gas-phase dissociative electron attachment e⁻ + MgCl(NHtBu) → MgCl⁻ + NHtBu | r²SCAN-D4//ωB97X-D3(BJ) (remark: not checked against measurements) | thermochemical onset at 0 K: 1.66 eV
non-resonant production of the fragment ion pair Pd⁺ + PF3⁻ by electron impact on gaseous Pd(PF3) | r²SCAN-D4//ωB97X-D3(BJ) (remark: not checked against measurements) | thermochemical onset at 0 K: 10.94 eV
gas-phase ion-pair formation e⁻ + Pt(CO)3(NH3) → Pt(CO)2(NH3)⁻ (as loosely held pieces) + CO⁺ + e⁻ | r²SCAN-D4//ωB97X-D3(BJ) (remark: not checked against measurements) | thermochemical onset at 0 K: 13.92 eV
gas-phase ion-pair formation e⁻ + Hf(OMe)4(NHMe2) → Hf(OMe)3(NHMe2)⁺ + OCH3⁻ + e⁻ | PBE0-D3(BJ)//ωB97X-D3(BJ) (remark: not checked against measurements) | thermochemical onset at 0 K: 7.48 eV